DFT results

monoclinic FeNb₂S₆ (Cm, #8), Cm order with 56% unlike pairs | r²SCAN+rVV10 | calculated bandgap 0.00 eV
Rb2TeSeS4 (P1) | HSE03+SOC | calculated bandgap 1.83 eV
tetragonal CoNi₄Pd₃ (I4/mmm, #139) | HISS | calculated bandgap 0.00 eV
Ga4NP2As (Cm), +3% uniaxial strain along [001] | GGA-PBEsol | calculated bandgap 0.00 eV
tetragonal CSe₂ (P4₂/mnm, #136), at 2 GPa, started as P42/mnm | HSE06+D3 | calculated bandgap 2.45 eV
rhombohedral K₂Li₂P₂Sr (R3̄m, #166), -3% biaxial strain in the (0001) plane | HSE | calculated bandgap 0.00 eV
hexagonal Al₃CoIrNiZr₃ (P6̄, #174), +3.6% biaxial strain in the (0001) plane, other dimensions held | GGA-PBEsol | calculated bandgap 0.00 eV
tetragonal MgMnSe₂ (P4̄m2, #115) | HSE | calculated bandgap 2.54 eV
geikielite (MgO₃Ti) | B3PW91 | calculated bandgap 5.59 eV [expt.: band gap = 3.7 eV (298 K)]
rhombohedral La₂Ni₁₇ (R3̄m, #166), on the lattice of La2Fe17 | r²SCAN | calculated bandgap 0.00 eV
rhombohedral AsBa₂GaPd₆ (R3̄m, #166), -1% uniaxial strain along [0001] | GGA-PBEsol | calculated bandgap 0.00 eV
monoclinic S₄Se₂Sn₂Zr (C2/m, #12) | r²SCAN0 | calculated bandgap 2.04 eV
Rb2MnCl6 (Fm-3m), spins parallel | DD-r²SCANH | calculated bandgap 3.00 eV
B-Nb2O5 (C2/c) | GW (G0W0@r²SCAN) | calculated bandgap 3.93 eV [expt.: Nb2O5 (U3O8 type): band gap = 3.3 eV]
hexagonal FGeO₃PbTl (P6̄m2, #187), at 15 GPa | LAK | calculated bandgap 1.85 eV
monoclinic In₂S (C2/m, #12) | GGA-PBEsol | calculated bandgap 0.00 eV
BaInVF6 (P3m1), spins up-up-down | DFT-LDA | calculated bandgap 0.00 eV
Ag2MgSnS4 (I-42m) | M11 | calculated bandgap 6.25 eV
tetragonal ordered Ge₀.₅SiSn₀.₅C (I4̄m2, #119) | HSE | calculated bandgap 0.00 eV
trigonal Pt₄SSe₉V (P3m1, #156) | HSE12s | calculated bandgap 0.00 eV
monoclinic Al₈CoIrPt₄ (C2/m, #12) | r²SCAN | calculated bandgap 0.00 eV
monoclinic Pb₇Se₆Te (C2/m, #12) | r²SCANh | calculated bandgap 1.05 eV
cubic Mn₃Se₄ (Fd3̄m, #227) | HSE (remark: not the ground state) | calculated bandgap 0.00 eV
orthorhombic ordered AlP₀.₂As₀.₆Sb₀.₂ (Imm2, #44) | HSE12s+SOC | calculated bandgap 1.50 eV